formula & symmetry & case & method & remark & result \\
\hline
aluminum vacancy on the aluminum-terminated (100) face of OsAl in the CsCl structure & - & ideal cut, lowest-energy termination & RPBE & not checked against measurements; uses lower magnetic states in which it wasn't relaxed & effective formation energy, measured from the perfectly stoichiometric bulk crystal at 300 °C 1.00 eV \\
NiSi & Pnma & interstitial Ni & GGA-PBEsol & not checked against measurements & effective defect formation energy in the stoichiometric compound at 300 °C 1.31 eV \\
Mo monomer on a pseudomorphic Nb monolayer supported on Mo(110) & - & - & r2SCAN+rVV10 & not checked against measurements; the added element's arrangement is assumed & ΔE$_{hop}$, easy direction 0.301 eV \\
wurtzite ZnO & P63mc & vacancy of O, charge +1, spin 1/2, about C3v symmetry, nucleus: Zn with 4 O at 1.96 to 2.01 Å, 5.26 Å from the atom with the most spin, mean of 3 alike & HSE & this charge is never the stable one; the isotropic part lacks core polarization & principal component of A(⁶⁷Zn) with the smallest absolute value 1.95 MHz; ⁶⁷Zn HFC tensor eigenvalue of intermediate magnitude 1.98 MHz; zinc-67 hyperfine interaction along the principal axis of strongest coupling 2.69 MHz \\